Simulation summary

Calculations on one impact of a neutral 25 eV Ar atom on bare amorphous InGaZnO4 (incident along the normal, on a line that passes 0.86 Å from O 2.0 Å below the top and 1.02 Å from Zn 2.0 Å below the top, slab at 0 K) with r2SCAN molecular dynamics (remark: one trajectory, not a mean; a learned potential made the glass) yield a largest kinetic energy acquired by a recoiling In atom of the target of 1.71 eV, a largest kinetic energy acquired by a recoiling Ga atom of the target of 1.85 eV and a largest kinetic energy acquired by a recoiling Zn atom of the target of 8.61 eV.